We ran LDA on BeHgS2 (Pmn2_1) and found that its structural energy difference relative to the P-4m2 form is -14.93 meV per atom.
When IrPtSn4 (P4/mmm) is calculated with HSEsol+SOC, the density of states within about 0.2 eV of the Fermi energy is 0.212 states/eV per atom.
When Ga4Te3Se (Pm) (+4.5% shear strain between [100] and [010]) is calculated with HSE06+D3(BJ) (remark: without LO-TO splitting), the ω_max(Γ) is 301 cm⁻¹.
When In5N2PAs2 (Imm2) is calculated with HSE06, the average volume per atom is 21.8 Å3/atom.
We ran HSE06 on Zr2FeGe (P2_1/m) (remark: doubtful: it relaxed to a cell whose proportions differ from the given one's by over 8%; without LO-TO splitting) and found that its ω_max(Γ) is 254 cm⁻¹.
When W3SnS7Se (P3m1) is calculated with r²SCAN+D3(BJ), the ΔEf is -0.69 eV atom⁻¹.
When LaAlIn2O6 (R-3) is calculated with r²SCAN+D3(BJ)-ATM (remark: doubtful), the harmonic average of the effective mass of holes over crystal directions is 1.920 m_0.
We ran MACE-MPA-0 (machine-learned potential) on RuNiCu (P3m1) and found that its lowest Γ-point phonon frequency excluding acoustic modes (imaginary reported as negative) is 110.5 cm⁻¹.